Calculated properties

Calculations on gaseous GeMe (name: methylgermanium) with ωB97X-D3(BJ) yield a Hirshfeld partial charge on germanium of 0.14 e, a Hirshfeld charge of the methyl ligand of -0.14 e, a Ge Hirshfeld spin population of 0.91 and a Hirshfeld spin population on the methyl ligand of 0.09.
Calculations on gaseous GeMe3(CH2Ph) (name: (benzyl)trimethylgermane) with ωB97X-D3(BJ) yield a Hirshfeld partial charge on germanium of 0.40 e, a Hirshfeld fragment charge per coordinated methyl group of -0.10 e and a Hirshfeld charge on the benzyl ligand of -0.11 e.
Calculations on gaseous GeMe3(OiPr) (name: isopropoxytrimethylgermane) with ωB97X-D3(BJ) yield a Hirshfeld partial charge on germanium of 0.46 e, a Hirshfeld charge q of the least positively charged methyl ligand of -0.09 e, a max. Hirshfeld charge on one Me ligand of -0.07 e and a Hirshfeld partial charge of the isopropoxo ligand of -0.21 e.
With ωB97X-D3(BJ), we obtain for gaseous GeH3F⁻ (doublet, anion of: fluorogermane) (remark: the ion is at best metastable) a Hirshfeld partial charge on germanium of -0.11 e, a lowest Hirshfeld (stockholder) charge at any one hydrogen centre of -0.18 e, a highest net charge on an individual hydrogen atom from Hirshfeld population analysis of -0.14 e, a Hirshfeld partial charge on fluorine of -0.43 e, a Ge Hirshfeld spin population of 0.66 and a minimum H atomic spin population (Hirshfeld) of 0.02.
With ωB97X-D3(BJ), we obtain for gaseous GeI4⁻ (doublet, anion of: germanium tetraiodide) a Hirshfeld partial charge on germanium of 0.12 e, a Hirshfeld charge on each I atom of -0.28 e, a Ge Hirshfeld spin population of 0.17 and a Hirshfeld spin population on each I atom of 0.20.
With ωB97X-D3(BJ), we obtain for gaseous Ge(CH2SiMe3)Cl3⁺ (doublet, cation of: trichloro(trimethylsilylmethyl)germane) a Hirshfeld partial charge on germanium of 0.45 e, a Hirshfeld charge on the trimethylsilylmethyl ligand of 0.77 e, a lowest Hirshfeld (stockholder) charge at any one chlorine centre of -0.08 e, a highest net charge on an individual chlorine atom from Hirshfeld population analysis of -0.06 e, a Ge Hirshfeld spin population of 0.02 and a Hirshfeld spin population on the trimethylsilylmethyl ligand of 0.97.
With ωB97X-D3(BJ), we obtain for gaseous GeH2(iBu)⁺ (singlet, cation of: dihydrido(isobutyl)germanium) a Hirshfeld partial charge on germanium of 0.63 e, a stockholder (Hirshfeld) charge on each H atom attached solely to the central Ge of 0.01 e and a Hirshfeld charge on the isobutyl ligand of 0.35 e.
With ωB97X-D3(BJ), we obtain for gaseous GeH2Br⁻ (singlet, anion of: bromogermyl radical) a Hirshfeld partial charge on germanium of -0.24 e, a Hirshfeld charge on each H atom of -0.16 e and a Hirshfeld partial charge on bromine of -0.44 e.
Calculations on gaseous GeMe3(OCH2CF3)⁻ (doublet, anion of: trimethyl(2,2,2-trifluoroethoxy)germane) with ωB97X-D3(BJ) (remark: the ion is at best metastable) yield a Hirshfeld partial charge on germanium of 0.22 e, a Hirshfeld charge q of the least positively charged methyl ligand of -0.27 e, a max. Hirshfeld charge on one Me ligand of -0.20 e, a Hirshfeld charge on the 2,2,2-trifluoroethoxo ligand of -0.54 e, a Ge Hirshfeld spin population of 0.53 and a lowest methyl ligand spin population (Hirshfeld) of 0.03.
With ωB97X-D3(BJ), we obtain for gaseous GeCl4(NH3)⁻ (doublet, in loosely held pieces, anion of: amminetetrachlorogermanium) a Hirshfeld partial charge on germanium of 0.24 e, a lowest Hirshfeld (stockholder) charge at any one chlorine centre of -0.34 e, a highest net charge on an individual chlorine atom from Hirshfeld population analysis of -0.26 e, a Ge Hirshfeld spin population of 0.38, a minimum Cl atomic spin population (Hirshfeld) of 0.08 and a highest Hirshfeld-partitioned spin population at a single Cl center of 0.23.
Calculations on gaseous GeMe(OH)⁻ (doublet, anion of: hydroxo(methyl)germanium) with ωB97X-D3(BJ) yield a Hirshfeld partial charge on germanium of -0.36 e, a Hirshfeld charge of the methyl ligand of -0.30 e, a q_Hirshfeld(OH) of -0.34 e, a Ge Hirshfeld spin population of 0.84, a Hirshfeld spin population on the methyl ligand of 0.09 and a Hirshfeld spin on the coordinated OH group of 0.07.
Calculations on gaseous GeCl3(NEtMe)⁻ (doublet, anion of: trichloro(ethylmethylamino)germane) with ωB97X-D3(BJ) yield a Hirshfeld partial charge on germanium of 0.29 e, a lowest Hirshfeld (stockholder) charge at any one chlorine centre of -0.35 e, a highest net charge on an individual chlorine atom from Hirshfeld population analysis of -0.29 e, a net charge on the NEtMe moiety from Hirshfeld population analysis of -0.32 e, a Ge Hirshfeld spin population of 0.44 and a minimum Cl atomic spin population (Hirshfeld) of 0.08.
Calculations on gaseous GeCl(OH)3 (name: chlorotrihydroxygermane) with ωB97X-D3(BJ) yield a Hirshfeld partial charge on germanium of 0.59 e, a Hirshfeld partial charge on chlorine of -0.17 e and a net charge of each hydroxo group from Hirshfeld population analysis of -0.14 e.
Calculations on gaseous GeF(OH)2⁻ (singlet, anion of: fluorodihydroxogermanium) with ωB97X-D3(BJ) yield a Hirshfeld partial charge on germanium of 0.06 e, a Hirshfeld partial charge on fluorine of -0.38 e, a lowest Hirshfeld group charge among the hydroxyl ligands of -0.35 e and a highest net Hirshfeld charge of any hydroxido ligand of -0.34 e.
With ωB97X-D3(BJ), we obtain for gaseous Ge(SiMe3)Cl3 (name: trichloro(trimethylsilyl)germane) a Hirshfeld partial charge on germanium of 0.31 e, a Hirshfeld charge on the trimethylsilyl ligand of 0.18 e and a Hirshfeld charge on each Cl atom of -0.16 e.
With ωB97X-D3(BJ), we obtain for gaseous GeH2(OH)2 (name: dihydroxygermane) a Hirshfeld partial charge on germanium of 0.47 e, a stockholder (Hirshfeld) charge on each H atom attached solely to the central Ge of -0.05 e and a net charge of each hydroxo group from Hirshfeld population analysis of -0.19 e.
With ωB97X-D3(BJ), we obtain for gaseous GeMe(NH2)2⁻ (singlet, anion of: diamido(methyl)germanium) a Hirshfeld partial charge on germanium of -0.07 e, a Hirshfeld charge of the methyl ligand of -0.28 e and a charge on each amido ligand (Hirshfeld) of -0.32 e.
With ωB97X-D3(BJ), we obtain for gaseous GeOCl⁺ (singlet, cation of: chlorooxogermanium) a Hirshfeld partial charge on germanium of 0.99 e, a Hirshfeld partial charge on oxygen of -0.21 e and a Hirshfeld partial charge on chlorine of 0.22 e.
Calculations on gaseous GeH3(tBu)⁺ (doublet, cation of: (tert-butyl)germane) with ωB97X-D3(BJ) yield a Hirshfeld partial charge on germanium of 0.49 e, a stockholder (Hirshfeld) charge on each H atom attached solely to the central Ge of 0.00 e, a net Hirshfeld charge on the tert-butyl fragment of 0.53 e, a Ge Hirshfeld spin population of 0.26, a Hirshfeld spin population of each monatomic H ligand on the central Ge of 0.02 and a Hirshfeld spin population on the tert-butyl ligand of 0.68.
Calculations on gaseous GeH2(OH2)⁺ (doublet, cation of: aquadihydridogermanium) with ωB97X-D3(BJ) yield a Hirshfeld partial charge on germanium of 0.56 e, a stockholder (Hirshfeld) charge on each H atom attached solely to the central Ge of 0.01 e, a Hirshfeld charge on the aqua ligand of 0.42 e, a Ge Hirshfeld spin population of 0.78, a Hirshfeld spin population of each monatomic H ligand on the central Ge of 0.09 and a Hirshfeld spin population on the aqua ligand of 0.05.
With ωB97X-D3(BJ), we obtain for gaseous GeCl3(OPh) (name: trichloro(phenoxy)germane) a Hirshfeld partial charge on germanium of 0.49 e, a lowest Hirshfeld (stockholder) charge at any one chlorine centre of -0.11 e, a highest net charge on an individual chlorine atom from Hirshfeld population analysis of -0.10 e and a Hirshfeld charge on the phenoxo ligand of -0.16 e.
With ωB97X-D3(BJ), we obtain for gaseous GeMe2(NH2)2 (name: diaminodimethylgermane) a Hirshfeld partial charge on germanium of 0.47 e, a Hirshfeld fragment charge per coordinated methyl group of -0.07 e and a charge on each amido ligand (Hirshfeld) of -0.16 e.
Calculations on gaseous GeCl3(OSiMe3)⁻ (doublet, anion of: trichloro(trimethylsiloxy)germane) with ωB97X-D3(BJ) yield a Hirshfeld partial charge on germanium of 0.32 e, a lowest Hirshfeld (stockholder) charge at any one chlorine centre of -0.34 e, a highest net charge on an individual chlorine atom from Hirshfeld population analysis of -0.26 e, a Hirshfeld charge on the trimethylsiloxo ligand of -0.39 e, a Ge Hirshfeld spin population of 0.43 and a minimum Cl atomic spin population (Hirshfeld) of 0.09.
With ωB97X-D3(BJ), we obtain for gaseous GeH2(NMe3) (name: dihydrido(trimethylamine)germanium) a Hirshfeld partial charge on germanium of -0.05 e, a stockholder (Hirshfeld) charge on each H atom attached solely to the central Ge of -0.13 e and a Hirshfeld charge on the trimethylamine ligand of 0.30 e.
Calculations on gaseous Ge(OEt)3⁻ (singlet, anion of: triethoxogermanium) with ωB97X-D3(BJ) yield a Hirshfeld partial charge on germanium of 0.14 e, a least positive Hirshfeld charge on one ethoxo ligand of -0.40 e and a most positive Hirshfeld charge on one ethoxo ligand of -0.36 e.
Calculations on gaseous GeF2Br2⁻ (doublet, anion of: dibromodifluorogermane) with ωB97X-D3(BJ) yield a Hirshfeld partial charge on germanium of 0.29 e, a Hirshfeld charge on each F atom of -0.29 e, a Hirshfeld charge on each Br atom of -0.35 e, a Ge Hirshfeld spin population of 0.40, a Hirshfeld spin population on each F atom of 0.03 and a Hirshfeld spin population on each Br atom of 0.27.
Calculations on gaseous GeMe2F⁻ (singlet, anion of: fluorodimethylgermanium) with ωB97X-D3(BJ) yield a Hirshfeld partial charge on germanium of -0.07 e, a Hirshfeld fragment charge per coordinated methyl group of -0.28 e and a Hirshfeld partial charge on fluorine of -0.37 e.
With ωB97X-D3(BJ), we obtain for gaseous GeCl2(OMe2)⁺ (doublet, cation of: dichloro(dimethyl ether)germanium) a Hirshfeld partial charge on germanium of 0.54 e, a Hirshfeld charge on each Cl atom of 0.00 e, a Hirshfeld charge on the dimethyl ether ligand of 0.46 e, a Ge Hirshfeld spin population of 0.59, a Hirshfeld spin population on each Cl atom of 0.16 and a Hirshfeld spin population on the dimethyl ether ligand of 0.09.
Calculations on gaseous GeMe3(vinyl)⁺ (doublet, cation of: trimethyl(vinyl)germane) with ωB97X-D3(BJ) yield a Hirshfeld partial charge on germanium of 0.48 e, a Hirshfeld charge q of the least positively charged methyl ligand of 0.02 e, a max. Hirshfeld charge on one Me ligand of 0.05 e, a q_Hirshfeld(vinyl) of 0.43 e, a Ge Hirshfeld spin population of 0.09 and a lowest methyl ligand spin population (Hirshfeld) of 0.00.
Calculations on gaseous GeEtCl3 (name: trichloro(ethyl)germane) with ωB97X-D3(BJ) yield a Hirshfeld partial charge on germanium of 0.42 e, a q_Hirshfeld(Et) of -0.01 e and a Hirshfeld charge on each Cl atom of -0.14 e.
Calculations on gaseous GeOI⁻ (singlet, anion of: iodooxogermanium) with ωB97X-D3(BJ) yield a Hirshfeld partial charge on germanium of 0.08 e, a Hirshfeld partial charge on oxygen of -0.56 e and a Hirshfeld partial charge on iodine of -0.52 e.
With ωB97X-D3(BJ), we obtain for gaseous GeMe3(acac)⁺ (doublet, in loosely held pieces, cation of: (acetylacetonato)trimethylgermane) a Hirshfeld partial charge on germanium of 0.58 e and a Ge Hirshfeld spin population of 0.06.